DFT results

orthorhombic KNaBaCu₄O₈ (Pmmn, No. 59) | r²SCAN+U | calculated E_gap: 1.21 eV
cubic CaSiF₆ (Pn3̄, No. 201) | HSE | calculated E_gap: 9.96 eV
trigonal CsY₃Sc₂Zr₃N₉ (P3m1, No. 156) | r²SCAN+rVV10 | calculated E_gap: 0.00 eV
Mn2Sc2O7 (Fd-3m) | HSE | calculated E_gap: 2.95 eV
rhombohedral Lu₂W₃O₁₂ (R3̄c, No. 167) | HSE | calculated E_gap: 6.22 eV
hexagonal In₂Nb₆P₃S₆ (P6̄2m, No. 189) | r²SCAN | calculated E_gap: 0.00 eV
Ni5Be4Si2 (Immm) | r²SCAN | calculated E_gap: 0.00 eV
cubic Ta₃Al₂C (P4₁32, No. 213) | HSE | calculated E_gap: 0.00 eV
Al7Te10 (R32) | r²SCAN+rVV10 | calculated E_gap: 1.73 eV
orthorhombic Ta₁₁Pd₂₀Hg₈ (Imm2, No. 44) | r²SCAN+rVV10 | calculated E_gap: 0.00 eV
tetragonal Mg₁₅BeSn₁₆P₃₂ (P4̄, No. 81) | r²SCANh | calculated E_gap: 2.25 eV
tetragonal Li₂GaRhTi₂O₈ (P4₃2₁2, No. 96) | HSE | calculated E_gap: 3.79 eV
Mg3S3Cl4 (Cm) | r²SCAN | calculated E_gap: 1.88 eV
tetragonal Y₂PtN₂ (I4/mmm, No. 139) | HSE | calculated E_gap: 0.00 eV
triclinic Tl₂Ni₃Fe₃Te₆ (P1, No. 1) | r²SCAN | calculated E_gap: 0.00 eV
cubic Be₂₆GeS₂₇ (F4̄3m, No. 216) | HSE | calculated E_gap: 1.43 eV